formula  case  theory  remark  harmonic wavenumber [cm-1]
bare low-quartz SiO2(0001) closed by Si-O-Si bridges  gain peak (mostly the antisymmetric C-H stretch of CH3 bonded to Si) in the infrared difference spectrum (after less before, reacting groups only, field normal to the surface, 20 cm-1 line width) of the step SiMe3(NMe2) → SiMe3* + NMe2*, cell area 1.4 nm²  r2SCAN+rVV10  such values missed their lab check in r2SCAN+rVV10; the product may have lower forms  3100